Calculated properties

We ran r2SCAN+rVV10 on a Nb(100) (Im-3m)/TaON(11-1) (P2₁/c) stack and found that its shortest interatomic distance across the interface is 2.11 Å and its interface dipole (ID) is -0.86 eV.
When a TiSb₂(110) (I4/mcm)/BaCu₂O₂(100) (I4₁/amd) stack is calculated with r2SCAN+rVV10, the shortest interatomic distance across the interface is 1.94 Å and the interface dipole (ID) is 2.23 eV.